| formula | symmetry | system | method | remark | result | experiment |
|---|---|---|---|---|---|---|
| Hg₃STe₂ | I4̄m2 | - | DFT-PBEsol | - | bulk modulus B 47 GPa | - |
| MgGa₂SiAs₄ | I4̄2m | - | DFT-PBEsol | - | atomic volume 23.1 Å^3/atom | - |
| ScHf₄Rh₅ | P4/mmm | (1 0 1)-oriented surface, slab thickness = 6.3 Å | hybrid DFT (HSE06) | - | vacuum work function 3.89 eV | - |
| Li2MgCoF6 | R3 | Zn substituting for Li (6-fold site), 1 in 8 | DFT (r2SCAN) | - | ΔE_sub 3.76 eV | - |
| Cs3H2F | I4/mmm | - | DFT-PBEsol | - | effective mass of electrons 0.52 m_e | - |
| omega-Ti | - | (101̄1)-oriented surface, slab thickness = 15.9 Å | r2SCAN+rVV10 | - | surface energy 2.42 J/m2 | Ti (P63/mmc): mean surface energy 1.7 J/m² |
| Rh2Co5 | R-3m | (11-20) surface, 5.1 Å film | DFT-PBEsol | - | vacuum work function 4.57 eV | - |
| La₄HfAs₅ | I4 | (1 1 0)-oriented surface, slab thickness = 13.3 Å | MS1 | - | electronic DOS in a window of about ±0.2 eV centered on the Fermi energy 0.251 states/eV per atom | - |
| Ni₅AlSe₂ | I4/mmm | - | r2SCAN+D3(BJ) | - | atomic volume 14.2 Å^3/atom | - |
| MgHf₂O₅ | Cmc2₁ | neutral H interstitial, 32-site supercell | hybrid DFT (HSE06) | - | theoretical width of the largest electronic gap close to E_F 4.183 eV; theoretical occupied-unoccupied gap 1.154 eV; net spin magnetic moment per cell 1 Bohr magnetons; largest local spin magnetic moment μ_spin 0.097 Bohr magnetons | - |
| Fr₉BiSb₂ | Immm | - | DFT (r2SCAN) | - | atomic volume 53.6 Å^3/atom | - |
| LaCu₄P₃ | P4/mmm | - | DFT-PBEsol | - | electronic DOS in a window of about ±0.4 eV centered on the Fermi energy 0.330 states/eV per atom | - |
| Nb₄W₃ | Cm | (0 1 0)-oriented surface, slab thickness = 6.4 Å | DFT (r2SCAN) | - | electronic DOS in a window of about ±0.2 eV centered on the Fermi energy 1.109 states/eV per atom | - |
| Ba₂AuO₂F | R3̄m | - | SevenNet-0+D3(BJ) (machine-learned potential) | - | atomic volume 23.1 Å^3/atom | - |
| Cu₂HfSeS₂ | P2₁/m | - | DFT (r2SCAN) | - | mean nearest-neighbour distance of S 2.283 angstrom; mean nearest-neighbour distance of Se 2.363 angstrom | - |
| MgCu₂In | P6₃/mmc | Cu-site Ni, 1 out of 12 | optB88-vdW | doubtful: it includes the strain energy of another functional's geometry | ΔE_sub -0.19 eV | - |
| Sr₂ZnO₂I₂ | I4/mmm | two-dimensional structure, 2L | EV93 | - | m_h* (harmonic average over directions) 0.511 m_e | - |
| Cu₂HgO₄ | I4₁/amd | neutral Hg-on-Cu antisite, 28-site supercell | DFT (r2SCAN) | - | average nearest-neighbor outward relaxation at the defect site 0.279 angstrom; maximum atomic displacement in the host lattice 0.302 angstrom | - |
| Ti₂NbC | - | (100) thin film, slab thickness of about 10 Å, indexed in the ordered cell, Ti atoms nearest the surface replaced with Cr | hybrid DFT (HSE06) | - | net spin moment 0.43 μ_B/atom | - |
| Ba₂YInAg₂S₂Se₄ | C2/m | - | MACE-MPA-0 (machine-learned potential) | - | Debye temperature from elastic constants 209.3 K | - |
| TaW₃S₂Se₆ | P3m1 | S-site Bi (site 2 of 2), 1 out of 6 | r2SCAN+D3(BJ) | - | electronic DOS in a window of about ±0.4 eV centered on the Fermi energy 0.314 states/eV per atom | - |
| ordered AlAs₀.₅Sb₀.₅ | R3̄m | (0 1 0)-oriented surface, slab thickness = 9.5 Å | DFT (LDA) | - | vacuum work function 4.49 eV | - |
| GaAl2N2As | P3m1 | Zn substituting for Al (site 3 of 4), 1 in 16 | optB86b-vdW | doubtful: it includes the strain energy of another functional's geometry | ΔE_sub 0.98 eV | - |
| ZrPtSi | P6₃mc | neutral Pt vacancy, 36-atom supercell, elemental reference states | DFT (r2SCAN) | - | E_form 2.67 eV | - |
| KTaN₂ | I4̄2d | (1 1 0)-oriented surface, slab thickness = 6.1 Å | PET-MAD-S 1.6 (machine-learned potential) | - | surface energy 1.79 J/m2 | - |
| ordered Rb₀.₅K₀.₅Br₀.₅I₀.₅ | P4/mmm | neutral Rb vacancy, 32-atom supercell, elemental reference states | DFT (r2SCAN) | doubtful: it includes the strain energy of another functional's geometry | E_form 5.10 eV | - |
| Zr₃RuZn₂ | P3̄m1 | - | SCAN+rVV10 | doubtful: it includes the strain energy of another functional's geometry | E_form -0.46 eV per atom | - |
| MgBe₂Te₃ | Cc | (0 1 0)-oriented surface, slab thickness = 6.3 Å | r2SCAN+D3(BJ) | - | theoretical smallest direct gap 2.369 eV | - |
| Ca₃Pt₄Si₂ | C2/m | neutral Pt vacancy (9-fold site), 27-atom supercell, elemental reference states | AM05 | doubtful: it includes the strain energy of another functional's geometry | E_form 1.70 eV | - |
| CeSn₃S₈ | Pm3̄m | - | DFT-PBEsol | - | electronic DOS in a window of about ±0.4 eV centered on the Fermi energy 0.853 states/eV per atom | - |
| Y2CI2 | R-3m | neutral C-on-I antisite, 35-atom cell | HSE06+D3(BJ) | - | theoretical width of the largest electronic gap close to E_F 0.598 eV; theoretical occupied-unoccupied gap 0.000 eV | - |
| Pt₄Sn | I4/m | (1 0 1)-oriented surface, slab thickness = 10.2 Å | DFT-PBEsol | - | surface energy 1.72 J/m2 | - |